compound; system; theory; remark; initial-state part of the In 3d shift (relative to the mean line inside the amorphous In2O3 without the defect) [eV]; final-state (screening) part of the In 3d shift (relative to the mean line inside the amorphous In2O3 without the defect) [eV]
amorphous HfO2 on an amorphous In2O3 substrate; "In atom (bonded to 5 O at 2.11 to 2.34 Å; 2.8 Å from the defect's centre; 3.4 Å into the amorphous In2O3 from the interface) at an O vacancy with 2 N in place of 2 O beside it (charge +5; spin moment 1 μB; 0.7 Å into the amorphous In2O3 from the interface) in a stack"; PBEsol ΔSCF on HSE06 geometries; "atoms' shifts narrowly missed their lab check; one small model of the interface; includes a wider rearrangement of the stack; an unsure alignment; atoms move off their sites; the defect has rebonded away from its first site"; 0.85; -0.26